Calculated properties

Formula	Symmetry	Method	E$_{form}$ [eV per atom]	experiment
magnesium gold oxide (MgAu$_2$O$_4$)	C222$_1$	r2SCAN	-0.98	-
(SF$_3$)(BF$_4$) (trifluorosulfonium tetrafluoroborate)	P3m1	rev-vdW-DF2	-2.24	(SF3)(BF4) (phase not stated): formation enthalpy -2025 kJ/mol (298 K)
biphenyl (C$_{12}$H$_{10}$)	-	HSE06+D3	-0.01	-
GeSiB5	C2	r2SCAN+rVV10	0.09	-